First-principles data

In4Ga4SSe7 (P3m1) (+0.75% biaxial strain in the (0001) plane) was studied in PBEsol+D3, where its hole mass (harmonic mean over directions) equals 0.362 m_e.

Within rVV10, AlBNP (P-6m2) is found to have a hole mass (harmonic mean over directions) of 0.234 m_e.

Zn4ZrP2As2 (P4/mmm) was studied in PBEsol, where its lattice constant a equals 3.900 Å, its lattice constant c equals 11.36 Å, its density equals 5.424 g/cm³ and its mean distance to the nearest neighbour equals 2.455 Å.

GaTaO4 (P3121) was studied in MACE-MPA-0 (machine-learned potential), where its volume equals 18.2 Å³/atom.

ordered Hf0.75Zr0.25O2 (Pmm2) (at 6 GPa) was studied in PBEsol, where its lowest optical phonon at the zone centre (negative if imaginary) equals 88.09 cm⁻¹.

In2BAsSb2 (Pm) was studied in r2SCAN, where its calculated band gap equals 0.00 eV.

K3SbCl6 (Fm-3m) was studied in LDA, where its calculated band gap equals 3.20 eV.

Within PBEsol, a sheet of NbTeSe is found to have a work function of 4.74 eV.